Computed values

We ran DFT-r2SCAN on AgGe$_2$AsS$_6$ (C2/c) and found that its bandgap pressure coefficient α$_P$ is 36.2 meV/GPa, its computed change in band gap per unit volumetric strain is -1.15 eV, its computed slope of the minimum direct gap vs. ln(V/V$_0$) is -0.02 eV and its incompressibility K is 31.7 GPa.